First-principles data

According to r2SCAN meta-GGA, fluorite-type CoSi2 (Fm-3m) (-1% uniaxial strain along [111]) has a resistivity from phonons at 300 K (in the basal plane) of 8.879 μΩ cm, a resistivity from phonons at 300 K (along c) of 8.830 μΩ cm, an electron-phonon coupling constant λ of 0.387 and an electrons' mean free path at 300 K of 11.19 nm. As measured, unstrained CoSi2 (fluorite, Fm-3m) has a resistivity of 15 μΩ cm (298 K, approximate).
According to r2SCAN meta-GGA, MoCu3Zn2 (P4/mmm) (remark: doubtful) has a resistivity from phonons at 300 K (in the basal plane) of 9.283 μΩ cm, a resistivity from phonons at 300 K (along c) of 17.87 μΩ cm, an electron-phonon coupling constant λ of 0.508 and an electrons' mean free path at 300 K of 9.652 nm.